Simulation summary

Within DFT-PBEsol, a substitutional Mn impurity at the Fe site (site 2 of 4) in Fe5Co3B8 (space group Cm) (substituted fraction x = 1/10) is found to have a lattice constant a of 10.42 Å, a lattice constant b of 6.000 Å, a lattice constant c of 3.924 Å, a mean distance from the doped site to its 7 nearest neighbours of 2.129 Å and a change in volume per atom of 0.338 %.
A substitutional Si impurity at the Pd site in TaPd2 (space group Immm) (substituted fraction x = 1/18) was studied in DFT (r2SCAN), where its lattice constant a equals 2.840 Å, its lattice constant b equals 3.889 Å, its lattice constant c equals 8.408 Å, its mean distance from the doped site to its 12 nearest neighbours equals 2.790 Å and its change in volume per atom equals -0.378 %.